First-principles data

Sr₂ZnCdO₂S₂ (Cm) | BEEF-vdW | direction-averaged hole mass m_h (harmonic mean) 0.570 m_0
MgZn₃Se₃Te (P3m1) | mBJ | direction-averaged hole mass m_h (harmonic mean) 0.416 m_0
SrSnN₂ (I4̄2d) | r2SCAN | direction-averaged hole mass m_h (harmonic mean) 0.739 m_0
MgCdSi₂Sb₂As₂ (C2) | mBEEF | direction-averaged hole mass m_h (harmonic mean) 0.232 m_0 | alloy formation enthalpy from the I4̄ parent compounds MgCdSi₂As₄ and MgCdSi₂Sb₄ 26.98 meV/atom
NaZnCdAlSe₃S (P1) | LDA (remark: doubtful) | direction-averaged hole mass m_h (harmonic mean) 0.381 m_0
CaGaAlS₄ (P4/nbm) | r2SCAN | direction-averaged hole mass m_h (harmonic mean) 0.797 m_0
Ca₄Zr₃O₁₀ (I4/mmm) | r2SCAN | direction-averaged hole mass m_h (harmonic mean) 1.429 m_0
Mg₂Al₂O₅ (Ima2) | PBEsol (remark: doubtful) | direction-averaged hole mass m_h (harmonic mean) 1.354 m_0
ScPS₂Se₂ (C2) | LDA | direction-averaged hole mass m_h (harmonic mean) 1.089 m_0 | G_Hill 19.02 GPa | VRH-averaged elastic modulus E 47.94 GPa | ν (Hill average) 0.260 | longitudinal sound speed in the polycrystalline material 4.026 km/s
Ba₂MgV₂O₈ (R3̄m) | r²SCAN+D3(BJ) (remark: doubtful) | direction-averaged hole mass m_h (harmonic mean) 1.805 m_0
LuSbO3 (R3m) | PBEsol (remark: doubtful) | direction-averaged hole mass m_h (harmonic mean) 2.092 m_0
InAlS₂ (C2) | r2SCAN (remark: doubtful: this method may have relaxed the cell to another structure than the given one) | direction-averaged hole mass m_h (harmonic mean) 1.089 m_0